DFT results

Crystal & Symmetry & Functional & Result & experimental value \\
\hline
Pd2 V1 & Immm & rMS-RPBEl & calculated energy band gap 0.00 eV & - \\
anatase-type tin(IV) oxide & I4$_1$/amd & GW (G₀W₀@PBE) & calculated energy band gap 3.12 eV & SnO2 (P42/mnm): band gap = 3.5 eV (approximate) \\
alpha2-trititanium aluminide & - & PBEsol+DMFT & max. long-lived d moment (PM state) 0.162 Bohr magnetons; largest instantaneous d-shell moment m$_{inst}$ 1.671 Bohr magnetons; mass enhancement m*/m 1.229 & - \\
Co1 Mn2 Pd1 & R$\bar{3}$m & HSE06 & net spin moment 2.67 μB/atom & - \\